Formula; Space group; Case; experiment; Method; Remark; Result
anti-CdI2-type Ti₂O; P3̄m1; ε_[11̄00] = +2%, uniaxial; -; DFT (LDA); -; "density of states within about 0.2 eV of the Fermi energy 0.360 states/eV per atom; mean magnitude of the group velocity on the Fermi surface 3.722 10⁵ m/s; total energy per atom referenced to zero strain 3.891 meV per atom; uniaxial normal stress (compression negative) 5.419 GPa"
Ba₂CdF₆; P3̄m1; -; -; WC; -; average electron effective mass 0.52 m0
Rb₂Li₂Cd₂Se₃S; C2; -; -; rMS-RPBEl; -; average volume per atom 28 A^3/atom
MgLiAgTiSe₄; I4̄; -; -; DFT-PBEsol; -; total (electronic + ionic) dielectric constant 11
Tl₄GeSb₂Te; I4̄2m; -; -; DFT (r2SCAN); "metallic, and in good metals electrons carry most of the heat; the lattice part leaves out scattering by electrons, so may be too high"; "softest optical mode frequency at q = 0 (negative if unstable) 20.12 cm^-1; average lattice thermal conductivity at 300 K 1.917 W m⁻¹ K⁻¹; lattice contribution to the thermal conductivity normal to the c axis at 300 K 2.013 W m⁻¹ K⁻¹; κ_ph ∥ c at 300 K 1.725 W m⁻¹ K⁻¹; directionally averaged lattice thermal conductivity at 300 K without isotope scattering 1.920 W m⁻¹ K⁻¹"
Sc2GaAl3; R-3m; -; -; MACE-MPA-0 (machine-learned potential); without LO-TO splitting; ω_max(Γ) 401 cm^-1
NiAg3In2; Pm; on the lattice of AuAg3In2; -; DFT (r2SCAN); -; calculated band-gap energy 0.0 eV
ordered Zn₀.₅Cd₀.₅O; P4/mmm; ε_[001] = +1.2%, uniaxial; -; MACE-MPA-0 (machine-learned potential); -; "total energy per atom referenced to zero strain 0.670 meV per atom; uniaxial normal stress (compression negative) 1.458 GPa"
Hg4Se3Te; Cm; -; -; Stillinger-Weber (force field); -; bulk modulus B 49 GPa
Hf₂ZrRh₆Ga₃; Immm; -; -; DFT-PBEsol; -; formation enthalpy -0.9 eV per atom
α-PbO; -; -; -; r2SCAN+rVV10; without LO-TO splitting; ω_max(Γ) 419 cm^-1
In6N3PAs2; P31m; -; -; hybrid DFT (HSE06); -; formation enthalpy 0.1 eV per atom
Li₆InSn; P6̄m2; -; -; DFT-PBEsol; -; bulk modulus B 26 GPa
HgO; Pmmn; -; HgO (Pnma): density = 11.14 g/cm³ (298 K); DFT-PBEsol; -; "volumetric mass density 10.21 g/cm^3; mean NN distance 2.033 angstrom; unit-cell parameter a 4.122 angstrom; length of lattice vector b 11.33 angstrom; lattice constant c 4.525 angstrom; average distance from the O site to its 4 nearest neighbors 2.300 angstrom"
InGa₂AsSb₂; P3m1; (0001) biaxial strain, ε = -2.4%; -; DFT (r2SCAN); -; "density of states within about 0.2 eV of the Fermi energy 0.055 states/eV per atom; total energy per atom referenced to zero strain 12.14 meV per atom; direction-averaged in-plane stress σ_ip (positive for tension) -2.922 GPa"
RbClF; I4/mmm; -; -; PET-MAD-S 1.6 (machine-learned potential); -; formation enthalpy -2.0 eV per atom
Ti₂MoC₂Si; P6₃mc; -; -; PET-OMAD-S (machine-learned potential); -; average volume per atom 12 A^3/atom
TiAgAu; I4mm; -; -; WC; -; total magnetic moment per atom 0.1 Bohr magnetons per atom
MgGeAs2O8; C2/m; on the lattice of MgGeP2O8; -; hybrid DFT (HSE06); -; calculated band-gap energy 4.4 eV
HfZr₂In₉; Fmmm; -; -; SG4; -; average volume per atom 22 A^3/atom
Al6P2AsSb3; P3m1; -; -; PET-OMat-S (machine-learned potential); without LO-TO splitting; ω_max(Γ) 418 cm^-1
BaSr2Mg2As4; C2/m; -; -; DFT (r2SCAN); -; "mean Ba–neighbor distance (6 nearest neighbors) 3.284 angstrom; mean Sr–neighbor distance (6 nearest neighbors) 3.303 angstrom"
Mg₂NiAg; P4/mmm; -; -; SevenNet-0 (machine-learned potential); -; softest optical mode frequency at q = 0 (negative if unstable) 94.61 cm^-1
Cu₂TlGaSe₄; I4̄2m; -; -; DFT (r2SCAN); -; "volumetric mass density 6.286 g/cm^3; mean NN distance 2.454 angstrom; unit-cell parameter a 5.792 angstrom; lattice constant c 11.29 angstrom; average distance from the Tl site to its 4 nearest neighbors 2.712 angstrom"